Computed values

DFT (r2SCAN) run on tetragonal Pt5Pd4Mo (space group P4/mmm) finished: bulk modulus B_0 = 236 GPa
DFT (r2SCAN) run on orthorhombic EuRbPO4 (space group Pnma) finished: bulk modulus B_0 = 63 GPa
DFT (r2SCAN) run on monoclinic CoFeLa2Ge2C (space group Cm) finished: bulk modulus B_0 = 84 GPa
r2SCAN+U run on orthorhombic MnCs2P2O7 (space group Pnma) finished: bulk modulus B_0 = 34 GPa
DFT (r2SCAN) run on RhRuTe4 (space group P21/c) finished: bulk modulus B_0 = 110 GPa
DFT (r2SCAN) run on tetragonal ZnCoFeGe (space group I-4m2) finished: bulk modulus B_0 = 152 GPa
DFT (r2SCAN) run on Sc3Ir2Sn3 (space group P-62m) finished: bulk modulus B_0 = 112 GPa
DFT (r2SCAN) run on tetragonal Al8Mn4Ce (space group I4/mmm) finished: bulk modulus B_0 = 87 GPa
DFT (r2SCAN) run on Ag2GaBSe4 (space group I-4) finished: bulk modulus B_0 = 66 GPa
DFT (r2SCAN) run on hexagonal yttrium fluoroselenide (space group P-6m2) finished: bulk modulus B_0 = 100 GPa
DFT (r2SCAN) run on cubic AgPdYCa (space group F-43m) finished: bulk modulus B_0 = 68 GPa
DFT (r2SCAN) run on Co2Ga2Sn (space group P-3m1) finished: bulk modulus B_0 = 126 GPa
DFT (r2SCAN) run on tetragonal GaPd2Zr2Sb (space group I-42d) finished: bulk modulus B_0 = 130 GPa
DFT (r2SCAN) run on monoclinic PdBaSi4 (space group C2/m) finished: bulk modulus B_0 = 65 GPa
DFT (r2SCAN) run on monoclinic Pb2Zn3P2O14Te2 (space group P21/c) finished: bulk modulus B_0 = 68 GPa
r2SCAN+rVV10 run on monoclinic Sn2SrBaSe4 (space group P2/m) finished: bulk modulus B_0 = 48 GPa
DFT (r2SCAN) run on SrCaZnIn (space group F-43m) finished: bulk modulus B_0 = 33 GPa
DFT (r2SCAN) run on NbFeRuGa (space group F-43m) finished: bulk modulus B_0 = 202 GPa
DFT (r2SCAN) run on hexagonal GaZn3YBaO7 (space group P63mc) finished: bulk modulus B_0 = 129 GPa
DFT (r2SCAN) run on BaPdPtSn (space group R3m) finished: bulk modulus B_0 = 66 GPa
DFT (r2SCAN) run on rhombohedral GaIr3La2 (space group R-3m) finished: bulk modulus B_0 = 152 GPa
DFT (r2SCAN) run on tetragonal InIr4Ti5 (space group P4/mmm) finished: bulk modulus B_0 = 182 GPa
DFT (r2SCAN) run on tetragonal Pd7ScAs2 (space group I4/mmm) finished: bulk modulus B_0 = 154 GPa
r2SCAN+rVV10 run on K2CeYSe4 (space group P2/m) finished: bulk modulus B_0 = 39 GPa